r2SCAN gives a neutral Ga-on-Fe antisite in Fe3GaSn2 [P6/mmm] (36-atom cell) a largest single-site spin moment (m_max) of 2.547 μ_B.

HISS predicts that a sheet of Mn2NiO8 [P-3] (1 layer) has a largest single-site spin moment (m_max) of 1.673 μ_B.